NbAu2 (space group P6/mmm, No. 191), Sn dopant on a Nb site, 1 in every 9 substituted by r²SCAN (remark: doubtful) → energy of substitution 1.41 eV
SrYIr4 (space group F-43m, No. 216), Ba dopant on a Sr site, 1 in every 4 substituted by PBEsol → energy of substitution 0.83 eV
ordered Hg0.4Zn0.6S (space group Cm, No. 8), Ga dopant on a Zn site (site 3 of 3), 1 in every 9 substituted by r²SCAN → energy of substitution 1.13 eV
TaNb2VN4 (space group P-6m2, No. 187), Ti dopant on a vanadium site, 1 in every 4 substituted by r²SCAN → energy of substitution -0.91 eV